| formula | symmetry | functional | result |
|---|---|---|---|
| Al₄AuGa₂La | P4/mmm | DFT-PBEsol | second-order elastic constant C33 149.7 GPa; second-order elastic constant C44 62.68 GPa; polycrystalline Poisson's ratio ν (Hill average) 0.280; longitudinal acoustic velocity (polycrystalline average) 4.916 km/s; transverse sound velocity vt of the polycrystalline aggregate 2.717 km/s; θD from the mean sound velocity 337.2 K |
| calcium astatide | P3̄m1 | rev-vdW-DF2 | second-order elastic constant C33 18.99 GPa; second-order elastic constant C44 5.66 GPa; polycrystalline Poisson's ratio ν (Hill average) 0.264 |
| Hf2NiAl3 | R-3m | DFT (LDA) | second-order elastic constant C33 288.9 GPa; second-order elastic constant C44 90.03 GPa; polycrystalline Poisson's ratio ν (Hill average) 0.240; longitudinal acoustic velocity (polycrystalline average) 5.601 km/s; transverse sound velocity vt of the polycrystalline aggregate 3.277 km/s; θD from the mean sound velocity 435.3 K |
| Ni₃Sn | I4/mmm | DFT-PBEsol | second-order elastic constant C33 249.2 GPa; second-order elastic constant C44 88.02 GPa; polycrystalline Poisson's ratio ν (Hill average) 0.334; longitudinal acoustic velocity (polycrystalline average) 5.375 km/s; transverse sound velocity vt of the polycrystalline aggregate 2.685 km/s; θD from the mean sound velocity 386.9 K |
| Al₅NiPtRu₃ | P4mm | DFT-PBEsol | second-order elastic constant C33 351.2 GPa; second-order elastic constant C44 111.3 GPa; polycrystalline Poisson's ratio ν (Hill average) 0.286; longitudinal acoustic velocity (polycrystalline average) 6.242 km/s; transverse sound velocity vt of the polycrystalline aggregate 3.415 km/s; θD from the mean sound velocity 481.0 K |
| AlAs₃Ga₃P | P3m1 | DFT-r2SCAN | second-order elastic constant C33 173.5 GPa; second-order elastic constant C44 38.77 GPa; polycrystalline Poisson's ratio ν (Hill average) 0.242; HV (empirical estimate) 7.236 GPa; longitudinal acoustic velocity (polycrystalline average) 5.524 km/s; transverse sound velocity vt of the polycrystalline aggregate 3.225 km/s |
| C₂SeTiZr₄ | P6̄m2 | DFT-PBEsol | second-order elastic constant C33 235.4 GPa; second-order elastic constant C44 87.72 GPa; polycrystalline Poisson's ratio ν (Hill average) 0.229; longitudinal acoustic velocity (polycrystalline average) 6.296 km/s; transverse sound velocity vt of the polycrystalline aggregate 3.731 km/s; θD from the mean sound velocity 483.2 K |
| Ru₃Ta₈Zn | P4/mmm | DFT-HSE06 | second-order elastic constant C33 325.4 GPa; second-order elastic constant C44 118.8 GPa; polycrystalline Poisson's ratio ν (Hill average) 0.348 |